Calculated properties

crystal  space group  case  functional  average DOS within approximately ±0.4 eV of the Fermi level [states/eV per atom]
HfTiCO  R3m  -  LAK  0.350
Hf2CN  P4/mmm  1 + 1 superlattice  DFT-PBE  0.224